When GaSi3N5 (space group P-6) is calculated with DFT (r2SCAN), the density is 3.76 g/cm³, the energy above competing phases is 215 meV/atom and the cohesive energy is 5.46 eV/atom.
When CrSc3C4 (space group Immm) (j: 0.5, double counting: fixed, bands: pbesol, kelvin: 600) is calculated with PBEsol+DMFT at 600 K with J = 0.5 eV and a fixed double counting, the magnetic ions' share of the states at the poorer edge of the gap by DMFT, taken as 0 if there is no gap or a wide band sets it is 0.00 %.
We ran DFT (r2SCAN) on Sn2NbLa (space group Pmma) and found that its volume is 27 Å³ per atom.
When Au6AgBa2 (space group C2/m) is calculated with DFT (r2SCAN), the formation energy is -0.6 eV per atom.
We ran r²SCAN+rVV10 on C12N (0001) (space group R-3) and found that its surface energy is 0.2 J/m².
We ran DFT (r2SCAN) on Ga6Mn2P (space group P2_12_12) and found that its density is 6.21 g/cm³, its energy above competing phases is 63 meV/atom, its cohesive energy is 3.17 eV/atom and its states at Fermi level is 0.29 per eV per atom.
When AlAg2IO6 (space group Fm-3m) is calculated with r²SCAN+rVV10, the net magnetic moment is 0.0 μB per atom.
We ran r²SCAN+U on Ni6PtO8 (space group Fm-3m) and found that its formation energy is -1.1 eV per atom.
When the (102) surface of MnCoAl2 (space group P4/mmm) is calculated with DFT (r2SCAN), the surface energy is 1.9 J/m².
When TiSrBaF6 (space group Imm2) is calculated with r²SCAN+U, the formation energy is -3.9 eV per atom.
We ran hybrid DFT (HSE06) on NO2 (space group Pnma) and found that its calculated band gap is 2.9 eV.
When Cr3FeN8 (space group P-6m2) is calculated with DFT (r2SCAN), the volume is 8 Å³ per atom.
When Zn2ScGe3 (space group P3m1) is calculated with DFT (r2SCAN), the density is 5.70 g/cm³, the energy above competing phases is 32 meV/atom, the cohesive energy is 3.39 eV/atom and the states at Fermi level is 0.16 per eV per atom.
When W2TiO7 (space group P2_1/c) is calculated with r²SCAN+U+rVV10 (remark: the magnetic order is undecided), the largest atomic moment is 0.93 μB, the magnetisation is 0.21 T and the lead of parallel spins over the best other order is 0.0 meV per magnetic atom.
We ran DFT (r2SCAN) on V4Cu3O12 (space group Im-3) and found that its formation energy is -2.0 eV per atom.
When GaPt3Ru3 (space group P3m1) is calculated with DFT (r2SCAN), the density is 15.84 g/cm³, the energy above competing phases is 52 meV/atom, the cohesive energy is 5.76 eV/atom and the states at Fermi level is 0.62 per eV per atom.